DFT results

Compound & System & Theory & Remark & Result \\
\hline
2H-MoS2:Cl (P63/mmc, [Cl] = 3.7×10²⁰ cm⁻³, 1% of S sites) & bulk layered crystal, periodic array of neutral dopants, at the undoped r2SCAN+rVV10 lattice, site symmetry m & r²SCAN+rVV10 & not checked against measurements; another form is close in energy, and other methods may prefer it & average Cl nearest-neighbor distance 2.567 angstrom; smallest first-neighbour distance around chlorine 2.486 angstrom; longest bond length around Cl 2.730 angstrom; magnitude of the Cl off-centring from the lattice site 0.23 angstrom; net magnetisation per impurity atom 1 μB; ⟨dNN⟩ of the replaced atom in the pure host 2.405 angstrom \\
F-43m InP host with chlorine incorporated at 3.12% of the phosphorus lattice positions (6.1×10²⁰ cm⁻³) & periodic array of neutral dopants, at the undoped r2SCAN+rVV10 lattice, site symmetry m & r2SCAN & not checked against measurements; the host is distorted throughout the cell & average Cl nearest-neighbor distance 2.846 angstrom; smallest first-neighbour distance around chlorine 2.571 angstrom; longest bond length around Cl 3.148 angstrom; magnitude of the Cl off-centring from the lattice site 1.11 angstrom; ⟨dNN⟩ of the replaced atom in the pure host 2.549 angstrom; mean linear strain ε_lin if the fixed-cell constraint were released 0.067 % \\